Simulation summary

Crystal; Space group; Case; Method; Remark; Result
Sc2CdSnO6; R3; Zr substituting for Sc (site 2 of 2), 1 in 8; hybrid DFT (HSE06); -; "calculated largest spacing between adjacent energy levels near the Fermi level 3.957 eV; calculated E_gap (HOMO-LUMO) 0.000 eV"
BiF6Na; R-3; Ba substituting for Na, 1 in 4; DSH; doubtful; "calculated largest spacing between adjacent energy levels near the Fermi level 6.234 eV; total spin moment per cell 1 μ_B"